Computed values

When Pd (Fm-3m) is measured, the longitudinal speed of sound is 4540 m/s (fcc, 293 K), the transverse speed of sound is 1900 m/s (fcc) and the Debye temperature is 275 K (fcc, 298 K, calorimetric).
Task: estimate the MS2 result for Pd.
Answer: sound velocity, longitudinal 4.89 km s⁻¹, transverse sound velocity vt 2.32 km s⁻¹ and ΘD 315 K